Simulation summary

Calculations on Cu1 O5 Se2 (#15) with r2SCAN+rVV10 yield a calculated smallest valence-to-conduction band separation at the same k-point of 1.56 eV.